First-principles data

Within HSE06 hybrid DFT, ordered Sr0.75Ca0.25Se2 [P2, no. 3] is found to have a formation energy of -1.45 eV/atom.
Within HSE06 hybrid DFT, TiMo2SiC4 [P3m1, no. 156] (remark: doubtful: it includes the strain energy of another functional's geometry) is found to have a formation energy of 0.18 eV/atom.
ZnBi2TiO6 [R3, no. 146] was studied in DFT (PBEsol), where its formation energy equals -1.86 eV/atom.
Within MACE-MPA-0 (machine-learned potential), LuZrPd2Sb2 [P-3m1, no. 164] is found to have a formation energy of -0.81 eV/atom.
ordered AlSeCl0.5Br0.5 [Cm, no. 8] was studied in rVV10, where its formation energy equals -1.15 eV/atom.
HfZr2Ti3Nb3Pd3 [Cmm2, no. 35] was studied in optB86b-vdW (remark: doubtful: it includes the strain energy of another functional's geometry), where its formation energy equals -0.34 eV/atom.
ZrC2 [P6/mmm, no. 191] was studied in RPA@r2SCAN, where its formation energy equals 0.68 eV/atom.
Ti3VGa2N2 [P3m1, no. 156] was studied in RPA@r2SCAN, where its formation energy equals -1.11 eV/atom.
PtZn2In [I-4m2, no. 119] was studied in HSE06 hybrid DFT, where its formation energy equals -0.37 eV/atom.
WRu2Ni [I4/mmm, no. 139] was studied in DFT-LDA (remark: doubtful: it includes the strain energy of another functional's geometry), where its formation energy equals 0.03 eV/atom.
Pb2ZnSSe2 [Imm2] was studied in DFT-LDA, where its formation energy equals -0.46 eV/atom.
LuOBr [P4/nmm, no. 129] was studied in r2SCAN meta-GGA, where its formation energy equals -3.22 eV/atom.
Within SevenNet-l3i5 (machine-learned potential), Na2InBiCl6 [R3] is found to have a formation energy of -1.33 eV/atom.
Within AM05, ZrWCoSi2 [I-4m2] is found to have a formation energy of -0.43 eV/atom.
Within HSE06 hybrid DFT, FrBa2F5 [I4/mmm] is found to have a formation energy of -3.54 eV/atom.
Within r2SCAN meta-GGA, ordered Mg0.25Zn0.75O [R3m, no. 160] is found to have a formation energy of -1.93 eV/atom.
Cu4O3 [I4_1/amd, no. 141] was studied in r2SCAN meta-GGA, where its formation energy equals -0.64 eV/atom.
Within BEEF-vdW, GaNbO4 [C2/m, no. 12] is found to have a formation energy of -2.38 eV/atom.
Pb2SnSeTe2 [Imm2, no. 44] was studied in optB88-vdW (remark: doubtful: it includes the strain energy of another functional's geometry), where its formation energy equals -0.44 eV/atom.
Within PET-OMat-S (machine-learned potential), AgNiSn [P42/mmc] is found to have a formation energy of -0.05 eV/atom.
Within r2SCAN+D4, RbKGaF5 [Pmmm, no. 47] is found to have a formation energy of -3.05 eV/atom.
Ti5Nb [P6/mmm, no. 191] was studied in r2SCAN meta-GGA, where its formation energy equals 0.04 eV/atom.
ZrHfRu [I4mm, no. 107] was studied in DFT (PBEsol), where its formation energy equals -0.43 eV/atom.
Within PET-MAD-S 1.6 (machine-learned potential), In7AsSb6 [R3m, no. 160] is found to have a formation energy of -0.25 eV/atom.
CuInSiS4 [I-4, no. 82] was studied in DFT (PBEsol), where its formation energy equals -0.60 eV/atom.
Within HSE06 hybrid DFT, KRb2Cu3P2 [R-3m, no. 166] is found to have a formation energy of -0.37 eV/atom.
Within optB86b-vdW, Al4In3Ga [P4/mmm] (remark: doubtful: it includes the strain energy of another functional's geometry) is found to have a formation energy of 0.14 eV/atom.
Within AM05, BaIrF6 [R-3m, no. 166] is found to have a formation energy of -2.37 eV/atom.
Ir5ZnAl4 [P4/mmm] was studied in DFT (PBEsol), where its formation energy equals -0.81 eV/atom.
TaPd2P2 [P-3m1, no. 164] was studied in SevenNet-0 (machine-learned potential), where its formation energy equals -0.63 eV/atom.
Within r2SCAN meta-GGA, Na2SnZrSe2S2 [P2/m, no. 10] is found to have a formation energy of -1.30 eV/atom.
Within HSE06 hybrid DFT, Nb3B2 [P4/mbm, no. 127] (remark: doubtful: it includes the strain energy of another functional's geometry) is found to have a formation energy of -0.79 eV/atom.